formula  case  theory  remark  solution energy (taking up β-Ga2O3 and giving off rutile SnO2) [eV per Ga]  ΔE$_{vac}$(doped) − ΔE$_{vac}$(undoped) with ΔE$_{vac}$ taken as dopant-side face minus far face [eV]
freestanding (110)-oriented rutile SnO$_{2}$ (P42/mnm) film 6 cation layers thick  2×1 cell, bare, doped with 2 Ga for Sn and 1 O vacancy per 43 Å² cell, dopants in the outermost cation layer  r²SCAN+rVV10  not checked against measurements  0.325  0.08